Calculated properties

near-interfacial V_O defect with one H atom added, a-Al2O3 on a-InGa3Zn2O8, 0.7 Å into the a-Al2O3 from interface 1 by hybrid DFT (HSE06) (remark: one site in one model; one charge is only metastable; the passivant doesn't stay bonded at the defect; includes a wider rearrangement of the stack; this method missed its lab check) -> Fermi level above the amorphous InGa3Zn2O8 VBM at which charge states +3 and +1 have equal formation energy 3.21 eV
O vacancy in the vicinity of the a-InGa3Zn2O8/a-HfO2 interface, 0.7 Å into the a-InGa3Zn2O8 from interface 1 by DFT (r2SCAN) (remark: one site in one model; one charge is only metastable; the glass itself may hold the carrier; a nearby site is lower; a lower state of another sort isn't counted; a lower structure may be missing; the same calculation in HSE06 missed its lab check) -> Fermi level above the amorphous InGa3Zn2O8 VBM at which charge states +2 and 0 have equal formation energy 2.12 eV